| Formula | Space group | System | Method | Remark | Result |
|---|---|---|---|---|---|
| monoclinic hafnia | - | Al_Hf defect, most stable configuration of each charge state | r²SCAN | not checked against measurements | relaxation volume (charge -1, Fermi level at the valence band top) -3.3 Å³; relaxation volume (charge -1, Fermi level at the conduction band bottom) -4.2 Å³; slope of the formation energy with tensile biaxial strain in the (001) plane (charge -1, Fermi level at the valence band top) 147 meV/%; slope of the formation energy with tensile strain under uniaxial stress along [100] (charge -1, Fermi level at the valence band top) -13 meV/% |
| Mo(110) with 8.0 F per nm² on its terrace | - | etch step *MoOF + *F → MoOF2(g) (the Mo is an adatom, and takes F from the terrace), 1.12 nm² cell | r2SCAN+rVV10 | not checked against measurements; a lower path may exist; other bonds change too; the open-shell product is less sure | overall barrier (largest rise from any state to a later one, desorption included) 4.65 eV |
| polar orthorhombic (Pca21) HfO2 with Ba on 3.12% of the cation sites and compensating vacancies on 1.56% of the O sites | - | (001) film at -3% biaxial strain, one quasi-random Hf31BaO63 cell, uniform polarization reversal with the polar and spacer layers swapping roles | r²SCAN | not checked against measurements | switching barrier 106.4 meV per formula unit; energy of the reversed state relative to the start, with the dopants left in place 42.9 meV per formula unit; spontaneous polarization (half the charge switched along c) 57.1 μC/cm² |
| CH3C(CH2)NCCHN adsorbed on Al/Co-terminated CoAl(110) | - | - | rev-vdW-DF2 | - | longest C-C bond length within the adsorbate 1.51 Å; longest C-N bond length within the adsorbate 1.41 Å |
| thermal atomic layer deposition of rhodium on Rh(111) from rhodium acetylacetonate (Rh(acac)3) and N2O | - | doses: 10 Pa for 2 s then 100 Pa for 10 s, with 5 s purges, acac: acetylacetonate | a mean-field microkinetic model on rev-vdW-DF2 (worse than guessing on published processes) | this model missed its lab check; the model has no sink for the precursor's carbon, so any that stays limits growth; self-limited growth, with solid C favoured; not yet steady | net Rh growth per cycle (200 °C) 0.23 atoms/nm² |
| first intermediate in the aqueous cleavage of the Si-Si bond of SiH2-Si on an edge of a ten-atom cage cut from silicon and capped with H, as on a (100) face (a cluster model of silicon) by OH⁻ | - | 3 further explicit waters, etchant at 1 mol/L, associative path; at this point: adduct | ωB97M-V/SMD//B3LYP-D4 | - | Si-Si Wiberg bond order (bond to the leaving group) 0.96; intrinsic atomic orbital charge on the central Si 0.70 e; intrinsic atomic orbital charge on the leaving Si -0.01 e; Si-O Wiberg bond order (new bond) 0.53 |
| SH on Se's site in free-standing monolayer 2H-MoSe2 | - | - | rev-vdW-DF2 | a lower bound, as the guest's own compounds aren't counted; not checked against measurements | formation energy when neutral (Mo-rich, with S from α-S and H from H2 gas) -0.02 eV; formation energy when neutral (Se-rich, with S from α-S and H from H2 gas) 0.90 eV |
| beta-silicon nitride | P6_3/m | Mn_Si defect, most stable configuration of each charge state | r²SCAN | not checked against measurements | relaxation volume (charge -1, Fermi level at the valence band top) 7.7 Å³; relaxation volume (charge -1, Fermi level at the conduction band bottom) 5.4 Å³ |
| CH2NCH adsorbate on Ni-terminated δ-Ni2Si(100) (lattice axes b < a < c) | - | - | rev-vdW-DF2 | - | net Bader charge on the adsorbate -0.15 e; work function change on adsorption (one adsorbate per 1.05 nm²) -0.32 eV; highest harmonic wavenumber of the adsorbate 2997 cm-1 |
| pair of neutral V and Lu atoms in vacuum | - | lowest electronic state found, interaction energy divided by the bare nuclear Coulomb repulsion | scalar-relativistic r2SCAN | not checked against measurements; r2SCAN's free V atom has a configuration that isn't the lowest in CCSD(T) | screening function (1 Å apart) 0.00519; screening function (1.1 Å apart) 0.00350; screening function (1.2 Å apart) 0.00236; screening function (1.3 Å apart) 0.00156; screening function (1.4 Å apart) 0.000997; screening function (1.5 Å apart) 0.000616 |
| bare, unpassivated (10-10) AlN | - | C atom (in C4H12NSi; bonded to 3 H and N; one of 2 alike) of reacted SiMe2(NMe2)2 (split into C4H12NSi (on Al and N) and C2H6N (on Al)), adsorption density 1.08 nm⁻² | r2SCAN on r2SCAN+rVV10 geometries | other products may be lower | Bader charge of C (ground state) 0.29 e; Bader charge of C (with the core hole, counting its charge) -0.81 e; adsorbate's gain of Bader electrons with the core hole (which overstates the charge transfer) 0.16; range of the initial-state C 1s shifts over the like atoms (highest less lowest) 0.25 eV |
| mixed OH- and H-terminated Si(100)-(2×1), one of each on every dimer, OH all on one side of the dimer row | - | reaction O-H* + HfCl4 → O-HfCl3* + HCl (first ligand exchange), 1.18 nm² slab cell | HSE06-D3(BJ)//r2SCAN+rVV10 | r2SCAN+rVV10 missed its lab check on barriers | activation barrier (from the adsorbed state) 0.78 eV; transition-state energy (relative to the separated reactants) -0.58 eV; reverse barrier (from the adsorbed products) 0.28 eV; overall barrier (largest rise from any state to a later one, desorption included) 0.78 eV |